Simulation summary

When an O atom (neighbours Ga at 1.88 Å (which has 4 O), Ga at 2.02 Å (5 O), In at 2.15 Å (6 O), In at 2.40 Å (6 O); 2.6 Å from the defect) at an O vacancy (charge +2; the missing O was bonded to 2 Ga and 1 Zn; nearest metals Zn at 2.0 Å, Ga at 2.2 Å, Ga at 2.3 Å, Ga at 2.5 Å and Ga at 3.3 Å) in amorphous indium gallium zinc oxide with an atomic ratio of In:Ga:Zn = 2:1:1 (spectrum broadened by 1 eV, photon energies calibrated using the experimental ZnO peak) is calculated with LAK with a full core hole on r2SCAN geometries (remark: such values missed their lab check; a learned potential made the glass), the onset of the O K-edge absorption (where the cross-section reaches 0.25 Mb) is 531.78 eV, the centroid of the O K-edge absorption (over 528 to 548 eV) is 538.87 eV, the peak energy of the O K-edge absorption (1st of 4 peaks) is 533.6 eV, the peak energy of the O K-edge absorption (2nd of 4 peaks) is 537.5 eV, the peak energy of the O K-edge absorption (3rd of 4 peaks) is 540.7 eV and the peak energy of the O K-edge absorption (4th of 4 peaks) is 546.5 eV.
We ran scalar-relativistic r2SCAN on an isolated pair of neutral S and I atoms (lowest electronic state found) and found that its energy of the next electron configuration found above the lowest (0.25 Å apart) is 0.86 eV, its energy of the next electron configuration found above the lowest (0.35 Å apart) is 0.35 eV, its energy of the next electron configuration found above the lowest (0.4 Å apart) is 0.40 eV, its energy of the next electron configuration found above the lowest (0.45 Å apart) is 0.75 eV, its energy of the next electron configuration found above the lowest (0.5 Å apart) is 0.37 eV and its energy of the next electron configuration found above the lowest (0.7 Å apart) is 0.30 eV.
When the reaction O-H* + HfCpCl3 → O-Hf(C5H5)Cl2* + HCl (HfCpCl3 = trichloro(cyclopentadienyl)hafnium) on (0001) surface of β-Si3N4 with 6.0 OH and 6.0 NH groups per square nanometre (1.50 nm² supercell) is calculated with ωB97M-V//r2SCAN+rVV10 (remark: not checked against measurements; the gaseous product is hardly bound there; the slab has a lower form), the reaction energy (from the separated reactants to the adsorbed products) is -0.25 eV.
When the gas-phase reaction MoOF4 + SiH3NHSiH3 → MoO(N(SiH3)2)F3 + HF (second reactant: a molecular model of an imide bridge; surface modeled: silicon nitride) is calculated with ωB97X-D3(BJ), the reaction entropy at 298 K and 1 bar is -30.2 J/(mol K) and the zero-point contribution to the reaction enthalpy is -6.0 kJ/mol.
When a free-standing (010) film of 3 cation layers cut from polar orthorhombic (Pca21) HfO2 (polar axis c, bare) is calculated with PBEsol on r2SCAN+rVV10 geometries (remark: not checked against measurements), the energy of the crystal that it was cut from relative to the bulk monoclinic (P21/c) phase is 60.0 meV per cation.
When intermetallic LiIr (P-6m2, hexagonal) is calculated with TASK (remark: not checked against measurements), the Fermi surface area summed over both spins is 38.1 Å⁻², the mean Fermi velocity is 9.04 ×10⁵ m/s and the density of states at the Fermi level is 0.541 states/(eV atom).
We ran harmonic transition-state theory on optB88-vdW//rev-vdW-DF2 on Al(N(CH3)3)* dissociating to Al* + N(CH3)3* on NiAl(110) terminated by both Al and Ni (remark: the same calculation in rev-vdW-DF2 missed its lab check on barriers) and found that its log10 of the forward rate constant in s⁻¹ (200 °C) is 4.6, its log10 of the forward rate constant in s⁻¹ (300 °C) is 6.2, its log10 of the forward rate constant in s⁻¹ (400 °C) is 7.3 and its log10 of the backward rate constant in s⁻¹ (300 °C, per site at unit coverages) is 8.9.
When an ordered monolayer of the phosphonic acid C10H6F17O3P (R-PO(OH)2 → RPO3H* + ½ H2, R = 1H,1H,2H,2H-perfluorodecyl) on bare (111)-oriented copper surface (grafting density 3.04 molecules/nm², 1 per simulation cell) is calculated with BEEF-vdW on rev-vdW-DF2 geometries (remark: this kind of calculation missed its lab check; such changes were mostly too negative), the change in work function on coating is 0.34 eV.
When the reaction HI* → H* + I* on Al/Ir-terminated IrAl(110) is calculated with r2SCAN+rVV10//rev-vdW-DF2 (remark: the same calculation in rev-vdW-DF2 missed its lab check; the saddle is mainly another motion than the bond's breaking), the activation barrier from the adsorbed reactant is 0.01 eV and the energy of the transition state relative to the gas-phase reactant is -0.74 eV.
When an O atom (in C2H6InO3; bonded to H and O; accepting 2 H bonds from O, donating an H bond to O) of the adsorbed product of the step O-InMe2* + O3 → O-InMe(CH2-OOOH)* (earlier: InMe3 binds at O-H and loses Me as CH4) on α-cristobalite SiO2(101) slab with single (Q3) silanols at a coverage of 4.9 nm⁻² (surface coverage 0.61 nm⁻²) is calculated with r2SCAN ΔSCF on r2SCAN+rVV10 geometries (remark: not checked against measurements; the product may have lower forms), the core-level O 1s binding-energy shift (relative to O bonded to O in gaseous O3) is -2.97 eV, the initial-state part of the O 1s shift (relative to O bonded to O in gaseous O3) is -1.18 eV and the final-state (screening) part of the O 1s shift (relative to O bonded to O in gaseous O3) is -1.79 eV.
We ran r2SCAN+rVV10//rev-vdW-DF2 on the loss of one O atom from adsorbed RuOF to the Ru(0001) surface, leaving RuF* and O*, at an oxygen precoverage of 3.9 atoms per nm² (surface cell area 1.02 nm²) (remark: the same calculation in rev-vdW-DF2 missed its lab check on clean surfaces' barriers) and found that its activation barrier from the adsorbed reactant is 0.36 eV, its reverse activation barrier from the separately adsorbed products is 0.62 eV and its energy of the transition state less that on the clean surface, both relative to the gas is 0.86 eV.
We ran r2SCAN on AlN:Lu (16.7 cat%), layered hexagonal structure with the layers fixed flat (εxx = εyy = -2% referred to the wurtzite phase's (0001) plane, one SQS realization, Al40Lu8N48) (remark: not checked against measurements) and found that its lattice constant a is 3.147 Å and its lattice constant c is 4.756 Å.